First-principles data

Formula; Theory; Remark; Thermochemical threshold energy at 0 K [eV]
dissociative ionization of gas-phase NiOCl by electron impact to give NiO⁺ + Cl + 2e⁻; CCSD(T)//ωB97X-D3(BJ); "not checked against measurements; some of this molecule's thresholds have a large triples correction"; 12.74